{"formula": "Al₄PAsSb₂", "sg": "Cm", "xc": "PBEsol", "lowest optical phonon at the zone centre (negative if imaginary) [cm⁻¹]": 52.32}
{"formula": "Hf3S5Se", "sg": "Cm", "xc": "PET-OMat-S+D3(BJ) (machine-learned potential)", "lowest optical phonon at the zone centre (negative if imaginary) [cm⁻¹]": 51.56}
{"formula": "CrFe₂", "sg": "Fmmm", "xc": "PET-OMat-S (machine-learned potential)", "remark": "not the ground state", "lowest optical phonon at the zone centre (negative if imaginary) [cm⁻¹]": 142.7}
{"formula": "In₂CTe", "sg": "R3m", "xc": "PBE", "lowest optical phonon at the zone centre (negative if imaginary) [cm⁻¹]": 55.76}
{"formula": "Hf₃CN₂", "sg": "I4/mmm", "xc": "PET-OMAD-S (machine-learned potential)", "lowest optical phonon at the zone centre (negative if imaginary) [cm⁻¹]": 125.5}
{"formula": "SnSi₅", "sg": "I-4m2", "xc": "PET-MAD-S 1.6 (machine-learned potential)", "lowest optical phonon at the zone centre (negative if imaginary) [cm⁻¹]": 96.23}
{"formula": "PdNiAgIn₂", "sg": "P3m1", "xc": "SevenNet-0 (machine-learned potential)", "lowest optical phonon at the zone centre (negative if imaginary) [cm⁻¹]": 66.48}
{"formula": "HfSnS₂Se₂", "sg": "P2/m", "xc": "PBE+D3(BJ)", "lowest optical phonon at the zone centre (negative if imaginary) [cm⁻¹]": 41.58}
{"formula": "InGa₂Al₂Sb₅", "sg": "R3m", "xc": "PET-OMAD-S (machine-learned potential)", "lowest optical phonon at the zone centre (negative if imaginary) [cm⁻¹]": 28.17}
{"formula": "CuGaSSe", "sg": "Cc", "xc": "PET-OMAD-S (machine-learned potential)", "lowest optical phonon at the zone centre (negative if imaginary) [cm⁻¹]": 66.36}
{"formula": "ZrWC2", "sg": "P-6m2", "xc": "PET-OMat-S (machine-learned potential)", "lowest optical phonon at the zone centre (negative if imaginary) [cm⁻¹]": 138.0}
{"formula": "MgSn₅O₆", "sg": "Pmm2", "xc": "PBE+D3(BJ)", "lowest optical phonon at the zone centre (negative if imaginary) [cm⁻¹]": 50.61}
{"formula": "ZnSiN₂", "sg": "P3m1", "xc": "optB88-vdW", "lowest optical phonon at the zone centre (negative if imaginary) [cm⁻¹]": 164.6}
{"formula": "VWGe₂Si₂", "sg": "Cmmm", "xc": "PBE", "lowest optical phonon at the zone centre (negative if imaginary) [cm⁻¹]": 127.1}
{"formula": "CoNi₂", "sg": "P-3m1", "xc": "MEAM (force field)", "lowest optical phonon at the zone centre (negative if imaginary) [cm⁻¹]": 141.5}
{"formula": "Bi₂SSeTe", "sg": "R3m", "xc": "PET-OMat-S+D3(BJ) (machine-learned potential)", "lowest optical phonon at the zone centre (negative if imaginary) [cm⁻¹]": 39.76}
{"formula": "Co3Ag", "sg": "I4/mmm", "xc": "MACE-MPA-0 (machine-learned potential)", "lowest optical phonon at the zone centre (negative if imaginary) [cm⁻¹]": 102.3}
{"formula": "Fe₃PtPdNi", "sg": "Amm2", "xc": "EAM (force field)", "lowest optical phonon at the zone centre (negative if imaginary) [cm⁻¹]": 109.4}
{"formula": "PdNi₃GeSi", "sg": "P2₁/m", "xc": "MACE-MPA-0 (machine-learned potential)", "lowest optical phonon at the zone centre (negative if imaginary) [cm⁻¹]": 80.33}
{"formula": "IrSnO4", "sg": "Cmmm", "xc": "PBE", "lowest optical phonon at the zone centre (negative if imaginary) [cm⁻¹]": 114.9}
{"formula": "InGaS₂", "sg": "R3m", "xc": "PBE+D3(BJ)", "lowest optical phonon at the zone centre (negative if imaginary) [cm⁻¹]": 57.34}
{"formula": "InGaSe₂", "sg": "P-3m1", "xc": "MACE-MPA-0+D3(BJ) (machine-learned potential)", "lowest optical phonon at the zone centre (negative if imaginary) [cm⁻¹]": 13.24}
{"formula": "TiMoN", "sg": "I4₁md", "xc": "PET-OMat-S (machine-learned potential)", "lowest optical phonon at the zone centre (negative if imaginary) [cm⁻¹]": 121.8}
{"formula": "InGaSSe", "sg": "R3m", "xc": "PBEsol+D3(BJ)", "lowest optical phonon at the zone centre (negative if imaginary) [cm⁻¹]": 51.89}
{"formula": "Sb₄Se₃Te₃", "sg": "P-1", "xc": "MACE-MPA-0+D3(BJ) (machine-learned potential)", "lowest optical phonon at the zone centre (negative if imaginary) [cm⁻¹]": 41.58}
{"formula": "Ni₂GeSi", "sg": "Pmn2₁", "xc": "PBE", "lowest optical phonon at the zone centre (negative if imaginary) [cm⁻¹]": 119.1}
{"formula": "Pt₃Pd₂", "sg": "C2/m", "xc": "MACE-MPA-0 (machine-learned potential)", "lowest optical phonon at the zone centre (negative if imaginary) [cm⁻¹]": 92.07}
{"formula": "Sc₂In₂AlN₅", "sg": "C2/m", "xc": "PBEsol", "lowest optical phonon at the zone centre (negative if imaginary) [cm⁻¹]": 112.5}
{"formula": "BaCuNiAs₂", "sg": "I-4m2", "xc": "PET-OMat-S (machine-learned potential)", "lowest optical phonon at the zone centre (negative if imaginary) [cm⁻¹]": 15.40}
{"formula": "Pb₅S₄Se", "sg": "C2/m", "xc": "PBE", "lowest optical phonon at the zone centre (negative if imaginary) [cm⁻¹]": 33.08}
{"formula": "BiSbTe₃", "sg": "P2/m", "xc": "SevenNet-0+D3(BJ) (machine-learned potential)", "lowest optical phonon at the zone centre (negative if imaginary) [cm⁻¹]": 31.25}
{"formula": "ZrTiGe₂Si₂", "sg": "F222", "xc": "PET-MAD-S 1.6 (machine-learned potential)", "lowest optical phonon at the zone centre (negative if imaginary) [cm⁻¹]": 97.80}